| Crystal | Symmetry | Functional | Result |
|---|---|---|---|
| LaPtIn4 | Cmcm | r2SCAN meta-GGA | reflectance (450 nm) 58 %; reflectance (550 nm) 60 %; reflectance (633 nm) 62 %; reflectance (650 nm) 63 % |
| MoNbTa2 | Fm-3m | r2SCAN meta-GGA | shear modulus 50.4 GPa; Young's modulus 140 GPa; Poisson ratio 0.39; density 13.2 g/cm³; hydrostatic bulk modulus 213 GPa; universal anisotropy index 0.55 |
| Co4ZrHf | F-43m | r2SCAN meta-GGA | sizes of spin moments (with spin-orbit coupling, Hf) 0.29 μB; sizes of spin moments (with spin-orbit coupling, Zr) 0.33 μB; sizes of spin moments (with spin-orbit coupling, Co) 1.36 μB; net spin moment (with spin-orbit coupling) 4.03 μB per formula unit |
| Tl6MoO12 | R-3 | r2SCAN + SOC | valence spin splitting 0.00 meV; valence spin splitting coefficient α 0.00 eV Å; conduction spin splitting 0.00 meV; conduction spin splitting coefficient α 0.00 eV Å |
| GaRhRuNb | I-4m2 | r2SCAN meta-GGA | nearest neighbours (Nb–Rh) 2.69 Å; nearest neighbours (Nb–Ru) 2.69 Å; nearest neighbours (Ru–Ga) 2.69 Å |
| OsLa3 | Pnma | r2SCAN meta-GGA | energy of formation -0.17 eV per atom |
| AuFe4Zr | F-43m | r2SCAN meta-GGA | interband ε2 (0.5 eV) 57; interband ε2 (0.75 eV) 75; interband ε2 (1 eV) 50; interband ε2 (1.25 eV) 39; interband ε2 (1.5 eV) 35; interband ε2 (2 eV) 24 |
| SnInRh3S2 | R-3m | r2SCAN meta-GGA | distance to the next valence band 0.00 eV |